DFT results

| Compound | Symmetry | Case | Method | Remark | ΔHf [eV/atom] |
|---|---|---|---|---|---|
| Pb3S2Se | P21/m, #11 | - | HSE | - | -0.57 |
| Au3InAl | P21/m, #11 | - | LDA | doubtful: it includes the strain energy of another functional's geometry | -0.23 |
| Nb2VAu2 | I4/mmm | - | PET-OMAD-S (machine-learned potential) | - | -0.16 |
| Pd4Cd3Ag2 | Immm, #71 | - | MS-PBEl | doubtful: it includes the strain energy of another functional's geometry | -0.23 |
| cobalt digermanide | C2/m, #12 | - | GGA-PBEsol | - | -0.20 |
| Co2PtNi9 | P-3m1, #164 | - | HSE | - | -0.24 |
| SbSeCl | C2/m | sheet, 1 layer | r2SCAN+D3(BJ) | - | -0.56 |
| Ta3NbAs2P2 | Cm, #8 | - | BLYP | doubtful: it includes the strain energy of another functional's geometry | -0.56 |
| Sc2NiAl4Ge2 | I4/mmm | - | r²SCAN | - | -0.63 |
| Al2SiTe | I-42d | - | MS2 | doubtful: it includes the strain energy of another functional's geometry | -0.21 |
| SnSi2Ge3 | Cmc21, #36 | - | LDA | doubtful: it includes the strain energy of another functional's geometry | 0.09 |
| Ge4SSe3 | P21/m, #11 | - | HSE | doubtful: it includes the strain energy of another functional's geometry | -0.19 |
| CsAcSSe | R3m, #160 | - | LAK | doubtful: it includes the strain energy of another functional's geometry | -2.12 |
| NaSr3Sb2H | Immm, #71 | - | r²SCAN | - | -1.06 |
| FrNaH2 | P4/nmm, #129 | - | PET-MAD-S 1.6 (machine-learned potential) | - | -0.16 |
| SrCaU2O8 | P2/m, #10 | - | MACE-MPA-0 (machine-learned potential) | - | -3.38 |
| TiMo3 | Cmmm, #65 | - | WC | doubtful: it includes the strain energy of another functional's geometry | -0.07 |
| YScTe | P4/nmm, #129 | - | HSE | doubtful: it includes the strain energy of another functional's geometry | -1.01 |
| Zr3Zn4In2 | C2/m, #12 | - | HSE | doubtful: it includes the strain energy of another functional's geometry | -0.34 |
| Pd6Ge2Sb | P-62m, #189 | - | r²SCAN | - | -0.47 |
| In3Ga2As3Sb2 | Imm2, #44 | - | SOGGA | doubtful: it includes the strain energy of another functional's geometry | -0.09 |
| Sc4InAl3N8 | R3m, #160 | - | optB86b-vdW | doubtful: it includes the strain energy of another functional's geometry | -1.53 |
| Mn4AlC2As | P-6m2 | - | GGA-PBEsol | doubtful | -0.17 |
| La2Pt2Pd4B | I4/mmm, #139 | - | r²SCAN | - | -0.87 |